First-principles data

Crystal; Space group; Case; experiment; Theory; Result
LiAgHgSnS₃Te; P1, triclinic; -; -; DFT-r2SCAN; "lattice constant a 5.879 Å; length of lattice vector b 5.893 Å; length of lattice vector c 7.223 Å; density 5.292 g/cm³; average nearest-neighbor distance 2.500 Å"
C₈H₁₂S₄; P1̄, triclinic; at 3 gigapascals; -; HSE06+D3; "lattice constant a 6.243 Å; length of lattice vector b 6.136 Å; length of lattice vector c 6.810 Å; density 1.732 g/cm³; average nearest-neighbor distance 1.246 Å; shortest C nearest-neighbour distance 1.087 Å"
Zr₃Se₂Te₄; P3̄m1, trigonal; (0001) plane strained biaxially by -2.25%; -; r2SCAN+D3(BJ); "lattice constant a 3.820 Å; length of lattice vector c 19.95 Å; density 6.205 g/cm³; average nearest-neighbor distance 2.817 Å; shortest Se nearest-neighbour distance 2.699 Å; d_max from Se to its first coordination shell 2.699 Å"
LaNi2O4; I41/a; -; -; DFT-r2SCAN; "lattice constant a 5.794 Å; length of lattice vector c 9.688 Å; density 6.540 g/cm³; average nearest-neighbor distance 1.950 Å"
Co₄Pd₃; I4/mmm, tetragonal; -; -; DFT-PBEsol; "lattice constant a 2.628 Å; length of lattice vector c 24.93 Å; density 10.70 g/cm³; average nearest-neighbor distance 2.488 Å"
PbZrO3; P21/m; -2.4% uniaxial strain along [010]; unstrained PbZrO3 (Pbam): density = 8.3 g/cm³; DFT-HSE06; "lattice constant a 5.612 Å; length of lattice vector b 3.397 Å; length of lattice vector c 7.272 Å; density 8.355 g/cm³; average nearest-neighbor distance 2.127 Å; shortest Pb nearest-neighbour distance 2.231 Å"
rock-salt YS; -; -; a = 5.466 Å (NaCl type), density = 4.95 g/cm³ (cubic, theoretical density); DFT-r2SCAN; "lattice constant a 5.524 Å; density 4.768 g/cm³; average nearest-neighbor distance 2.762 Å"
Pd₆BiAs; R3̄m, rhombohedral; +1.5% axial strain in the [0001] direction; -; DFT-r2SCAN; "lattice constant a 4.522 Å; length of lattice vector c 22.36 Å; density 11.61 g/cm³; average nearest-neighbor distance 2.641 Å; shortest As nearest-neighbour distance 2.506 Å; d_max from As to its first coordination shell 2.708 Å"
Au₉InSn₂; P6̄m2, hexagonal; (0001) plane strained biaxially by +1.5%; -; DFT-r2SCAN; "lattice constant a 3.646 Å; length of lattice vector c 21.91 Å; density 13.99 g/cm³; average nearest-neighbor distance 2.781 Å; shortest Sn nearest-neighbour distance 2.801 Å; d_max from Sn to its first coordination shell 2.805 Å"
PtRhCo₈; P4/m, tetragonal; (001) plane strained biaxially by +2%; -; DFT-r2SCAN; "lattice constant a 5.851 Å; length of lattice vector c 3.479 Å; density 10.73 g/cm³; average nearest-neighbor distance 2.502 Å; shortest Rh nearest-neighbour distance 2.562 Å; d_max from Rh to its first coordination shell 2.584 Å"
Hf₂SnSSe₅; P3m1, trigonal; (0001) plane strained biaxially by -2%; -; HSE06+D3; "lattice constant a 3.666 Å; length of lattice vector c 19.10 Å; density 6.739 g/cm³; average nearest-neighbor distance 2.626 Å; shortest Se nearest-neighbour distance 2.645 Å; d_max from Se to its first coordination shell 2.660 Å"
Ta₃Pb; I4̄2m, tetragonal; -; -; DFT-r2SCAN; "lattice constant a 10.61 Å; length of lattice vector c 5.702 Å; density 15.54 g/cm³; average nearest-neighbor distance 2.784 Å; shortest Ta nearest-neighbour distance 2.670 Å; d_max from Ta to its first coordination shell 3.094 Å"